{"formula": "wurtzite Al0.75Sc0.25N with Ga on 16.7% of the cation sites", "case": "(0001) film at +2% biaxial strain, one quasi-random Al28Sc12Ga8N48 cell", "xc": "DFT-r2SCAN", "remark": "not checked against measurements", "open-circuit LA velocity along c, vL^D [km s⁻¹]": 8.51}